First-principles data

monoclinic BiY3S6 in #11
functional: Boltzmann equation in r2SCAN+rVV10
Wigner coherence term as a fraction of the total lattice thermal conductivity at 300 K (r2SCAN, Boltzmann transport): 23.20 %
ratio of κL in the most conductive direction to that in the least conductive at 300 K (Boltzmann transport, r²SCAN): 2.81
smallest principal value of the lattice thermal conductivity tensor at 300 K from the Boltzmann transport equation with r²SCAN: 0.68 W m⁻¹ K⁻¹
mean fractional phonon linewidth at T = 300 K from r²SCAN Boltzmann transport calculations: 4.35 %
orientation-averaged phonon thermal conductivity at 300 K from r²SCAN Boltzmann transport calculations: 1.19 W m⁻¹ K⁻¹

tetragonal Ga2MgGeN4 in #121
functional: Boltzmann equation in r2SCAN
Wigner coherence term as a fraction of the total lattice thermal conductivity at 300 K (r2SCAN, Boltzmann transport): 0.14 %
ratio of κL in the most conductive direction to that in the least conductive at 300 K (Boltzmann transport, r²SCAN): 1.00
κ_lat along the lowest-conductivity axis (T = 300 K, r²SCAN): 89.0 W m⁻¹ K⁻¹
mean fractional phonon linewidth at T = 300 K from r²SCAN Boltzmann transport calculations: 0.41 %
orientation-averaged phonon thermal conductivity at 300 K from r²SCAN Boltzmann transport calculations: 89.22 W m⁻¹ K⁻¹